First-principles data

Crystal, Symmetry, Case, lab value, Theory, Remark, Result
ordered ZnSn0.5Si0.5N2, "Pc, No. 7", -, -, r2SCAN, -, harmonic mean of the directional hole effective masses 0.913 m_e
AlZr2N, "P6_3/mmc, No. 194", -, -, PBEsol, -, "near-Fermi-level density of states (DOS, window half-width ≈ 0.4 eV) 0.376 states/eV per atom"
InSbSeTe2, R3m, "sheet, 1 layer", -, HSE06, -, theoretical minimum direct energy gap 1.337 eV
ordered In0.75Ga0.25Se0.75S0.25, "P3m1, No. 156", "neutral gallium self-interstitial (Ga_i), 32 atoms/cell", -, PBEsol+D3, -, theoretical largest energy gap near the Fermi level 0.639 eV; theoretical E_gap (HOMO-LUMO) 0.000 eV
Sc2SiGeO7, "Cm, No. 8", -, -, SevenNet-l3i5 (machine-learned potential), -, mean atomic volume 12.3 Å^3/atom
ordered InP0.5As0.5, "I-42d, No. 122", "(110)-oriented surface, 4.3 Å slab", -, optB88-vdW, -, theoretical minimum direct energy gap 1.853 eV
MgCdGa4O8, R3m, -, -, HSE06@PBE, -, theoretical energy gap 2.95 eV
NbSSe, "R3m, No. 160", "ultrathin sheet, layer count 2", -, PBE+D3(BJ), -, cleaving energy 0.59 J/m2
In3Ga2P3As2, R3m, "(11-20) surface, 8.2 Å film", -, r2SCAN, -, ionization potential (IP) 5.38 eV
Ge3Si5, P3m1, "B substituting for Si (site 3 of 5), 1 in 20", -, PBEsol, -, lattice constant a 3.853 angstrom; cell parameter along the c axis 12.76 angstrom; mean dopant–neighbour distance over the 4 closest atoms 2.125 angstrom; ΔV_atom/V_atom -2.709 %
ordered Ga0.25Al0.75N, "P-43m, No. 215", "neutral gallium vacancy (VGa), 32 atoms/cell", -, PBEsol, -, average displacement of first-nearest-neighbor atoms away from the defect site 0.164 angstrom; maximum change in position of a host atom 0.164 angstrom
AlYO3 perovskite, -, "(100)-oriented surface, 8.0 Å slab", -, PBEsol, -, conduction band minimum below the vacuum level 2.81 eV
HfSiTe, "P4/nmm, No. 129", "(100)-oriented surface, 7.3 Å slab", -, r2SCAN, -, theoretical energy gap 0.00 eV
ordered In0.4Ga0.4Al0.2Sb, "R3m, No. 160", "(11-20)-oriented surface, 6.8 Å slab", -, HSE06, -, theoretical energy gap 0.64 eV
InGaAlSb3, Imm2, -, -, HSE06@PBE, -, theoretical energy gap 0.88 eV
Fe, "Fm-3m, No. 225", "neutral iron self-interstitial (Fe_i), vs. pure elements, 27 atoms/cell", -, EAM (force field), -, E_form 4.77 eV
In3Sc4GdO12, "P3m1, No. 156", -, -, B3LYP, -, theoretical energy gap 2.81 eV
3C-GaP, -, "(110)-oriented surface, 9.6 Å slab", bulk GaP (F-43m): band gap = 2.35 eV, HSE06@PBE, -, theoretical energy gap 1.58 eV
cubic GaAs, -, "neutral arsenic-on-gallium antisite (AsGa), 32 atoms/cell", -, PBEsol, -, average displacement of first-nearest-neighbor atoms away from the defect site 0.132 angstrom; maximum change in position of a host atom 0.132 angstrom
HfSTe, C2/m, "sheet, 1 layer", -, LDA, doubtful, "near-Fermi-level density of states (DOS, window half-width ≈ 0.2 eV) 0.166 states/eV per atom"
ordered Ta0.5Nb0.5Fe2Al, "R-3m, No. 166", -, -, MACE-MPA-0 (machine-learned potential), -, Voigt–Reuss–Hill shear modulus 125.5 GPa; E_VRH 321.0 GPa; C11 418.4 GPa; C12 160.4 GPa; C13 150.1 GPa; C33 423.6 GPa
Sn2PbZn3P6, "P-4m2, No. 115", "neutral phosphorus self-interstitial (P_i), vs. pure elements, 24 atoms/cell", -, PBE, -, E_form 1.21 eV
TiW, P21/m, "neutral N interstitial, 32-atom cell, Ti-rich", -, r2SCAN, -, E_form -2.85 eV
ordered Hf0.25Zr0.25Ti0.5O2, "Amm2, No. 38", -, -, PBEsol, doubtful, electron band mass 1.01 m_e